DFT results

Zr6VAs2 [P-62m] was studied in r²SCAN, where its magnetization M equals 0.0 μB/atom.
Within r²SCAN, Y8Sn5P [I-4] is found to have a magnetization M of 0.1 μB/atom.
Within r²SCAN, V5Mo4Pd [P4/mmm] is found to have an imaginary part of the interband dielectric function at 0.5 eV of 123, an imaginary part of the interband dielectric function at 0.75 eV of 84, an imaginary part of the interband dielectric function at 1 eV of 69, an imaginary part of the interband dielectric function at 1.25 eV of 52, an imaginary part of the interband dielectric function at 1.5 eV of 37 and an imaginary part of the interband dielectric function at 2 eV of 27.
Zn3O(SO4)2 [P21/m] was studied in r²SCAN, where its me* equals 0.46 m₀.
Cs2CeSc2S6 [C2/m] was studied in HSE, where its calculated minimum direct band gap equals 2.57 eV and its calculated energy gap including spin-orbit interaction equals 2.37 eV.
C6H6O4 [P21/m] was studied in r²SCAN+rVV10, where its me* equals 5.30 m₀.
CaCo3P2 [C2/m] was studied in r²SCAN, where its resistivity–mean free path product along the worst axis equals 35.2 ×10⁻¹⁶ Ω m² and its charge-current spin polarization Pj equals 61 %.
Within r²SCAN, ScWSi [Pnma] is found to have a lightness in the CIE L*a*b* color space of 76, an a* (CIELAB colour) of 0.00, a CIELAB b* of 2 and a CIELAB chroma C* of 2.